Calculated properties

Compound  Space group  Theory  Result
Ba2Pd2Ag  Immm  r2SCAN meta-GGA  formation energy -0.50 eV/atom
TmNiAl4  Cmcm  r2SCAN meta-GGA  density of states at the Fermi level 0.31 per eV per atom
Ca2CuAlO5  Ima2  r2SCAN meta-GGA  bare plasma frequency ωpl 0.49 eV; r.m.s. Fermi speed 1.88 ×10⁵ m/s; ρ0 × λ 455 ×10⁻¹⁶ Ω m²; smallest principal plasma frequency 0.25 eV; plasma frequency along the direction where it is highest 0.65 eV; resistivity scaling figure of merit ρλ for the best axis 318 ×10⁻¹⁶ Ω m²
Ta2VMo6  C2/m  r2SCAN meta-GGA  formation energy -0.11 eV/atom